Computed values

[DFT (PBEsol)] (101)-oriented alpha-cristobalite SiO2 with 4.9 Q3 Si-OH surface sites per nm², band of the symmetric C-H stretch of CH3 bonded to Si (3 modes per cell) at the reacting site before the step O-SiMe3* + GaMe3 → O-GaMe2* + SiMe4 (earlier: SiMe3(NMe2) binds at O-H and loses NMe2 as HNMe2), 1.6 nm² surface cell: mean length of the stretching bonds = 1.104 Å